First-principles data

We ran r²SCAN on Hf$_6$RuSn$_2$ (P-62m, hexagonal) and found that its modulus of elasticity in shear is 58.8 GPa, its Young modulus is 153 GPa, its Poisson's ratio ν is 0.30, its ρ is 12.3 g/cm^3, its hydrostatic bulk modulus is 127 GPa and its universal anisotropy is 0.61.
When LaPt2Sb2 (P21/m) is calculated with r²SCAN, the ħω_p is 3.49 eV, the rms Fermi velocity ⟨v_F²⟩^(1/2) is 5.62 ×10⁵ m/s, the resistivity–mean free path product (ρλ) is 24.3 ×10⁻¹⁶ Ω m², the lowest plasma frequency ω$_p$ is 2.59 eV, the maximum plasma frequency is 4.34 eV and the ρ$_{0λ}$ along the best axis is 16.0 ×10⁻¹⁶ Ω m².
When Cs2HfCl8 (C2/m) is calculated with r²SCAN+rVV10, the energy separation between the two highest valence bands is 0.03 eV.
We ran r²SCAN on HfBe$_5$ (P6/mmm, hexagonal) and found that its ħω_p is 3.86 eV, its rms Fermi velocity ⟨v_F²⟩^(1/2) is 4.63 ×10⁵ m/s, its resistivity–mean free path product (ρλ) is 18.1 ×10⁻¹⁶ Ω m², its lowest plasma frequency ω$_p$ is 3.72 eV, its maximum plasma frequency is 3.93 eV and its ρ$_{0λ}$ along the best axis is 16.9 ×10⁻¹⁶ Ω m².